Calculated properties

the reaction Mo(CH3)F4* → MoF4* + CH3* on Mo(110) by rev-vdW-DF2 (remark: this method puts whole depositions too far uphill) => reaction energy with each species adsorbed separately -0.88 eV